DFT results

compound	symmetry	system	method	remark	result
Re	#194	potassium diffusion by exchange with a vacancy, replacing rhenium, with a rhenium-site vacancy as its partner	RPBE on r2SCAN geometries	not checked against measurements; may not be converged with the cell's size	impurity–vacancy binding energy (positive if attractive) 1.90 eV
zincite (ZnO)	-	aluminum-for-zinc substitution neighboring a lithium-for-zinc substitution, charge 0, Cs symmetry, atom: the defect's Al, with 4 O as neighbours	r²SCAN	-	largest eigenvalue of the on-site force-constant matrix (all other atoms held fixed) 27.9 eV/Å²; on-site IFC (intermediate axis, other atoms fixed) 24.7 eV/Å²; self-force constant along the softest principal axis with the rest of the lattice frozen 22.4 eV/Å²
β-Ga<sub>2</sub>O<sub>3</sub>	#12	calcium-for-gallium substitution neighboring a gallium monovacancy, Ga sites with 4 O ligands, mean bond length 1.84 Å, and 6 O ligands, mean bond length 2.00 Å, net spin moment 1 μB when the charge is +1 and 2 μB when it is 0	r2SCAN + one-dimensional multiphonon theory with HSE06 coupling	the same atoms are lower as another defect; the spin is unsure; may be a broken-symmetry spin state; the carrier changes its orbital on the way; the host also self-traps holes; from an extrapolated curve; such values missed their lab check badly, and real capture can be far faster	hole trapping cross-section at 300 K, direct multiphonon mechanism, trap charge 0 before capture 2.7e-17 cm²
F on O's site in amorphous InGaZnO4 (cooled at 270 K/ps)	-	at an O site originally bonded to Ga at 1.84 Å, Zn at 1.98 Å, Zn at 2.15 Å, In at 2.20 Å	r²SCAN	a learned potential made the glass; not checked against measurements; one site in one model	Fermi level, counted upwards from the conduction band minimum, at which the ion takes two electrons and parts into a neutral O vacancy and a distant ion (charge +1) 0.63 eV
Si on Sn's site in free-standing monolayer SnSe (puckered)	-	-	r2SCAN+rVV10 with spin–orbit coupling	one charge is never the lowest in HSE06 (negative U); an unsure charge correction; such values missed their lab check	ε(2+/1+) − E<sub>v</sub> 0.19 eV; E<sub>c</sub> − ε(2+/1+) 1.11 eV; defect level ε(+2/+1) with respect to the vacuum level -4.46 eV
perovskite BaTiO3 with 1 Sr for Ba and 1 Hf for Ti in 8 formula units	-	one quasi-random cell, stress-free, space group R3m, pseudocubic axes a ≤ b ≤ c	PBEsol on r2SCAN+rVV10 geometries	not checked against measurements	mean Z*<sub>aa</sub>(Ti) 6.08 e; mean titanium dynamical effective charge along the b axis 6.08 e; average Born effective charge of Ti along the c axis 6.08 e; mean Z*<sub>aa</sub>(Hf) 6.60 e; mean hafnium dynamical effective charge along the b axis 6.60 e; average Born effective charge of Hf along the c axis 6.60 e
amorphous ternary oxide containing gallium and zinc in a mole ratio of 5 to 1	-	O atom (bonded to 3 Ga at 1.86 to 1.93 Å), pristine structure from quench run 6	HSE06 on r2SCAN geometries	such values missed their lab check; a learned potential made the glass	¹⁷O NMR quadrupolar coupling parameter C_Q 6.49 MHz
amorphous ternary oxide containing gallium and zinc in a mole ratio of 2 to 1	-	O atom (bonded to 3 Ga; 2.42 Å from the defect) at an O vacancy (charge 0; the missing O was bonded to 3 Ga; nearest metals Ga at 1.4 Å, Ga at 1.9 Å, Ga at 2.7 Å, Zn at 3.2 Å and Ga at 3.5 Å)	r²SCAN	such values missed their lab check; a learned potential made the glass	¹⁷O NMR quadrupolar coupling parameter C_Q 5.03 MHz; quadrupolar asymmetry parameter η<sub>Q</sub> 0.19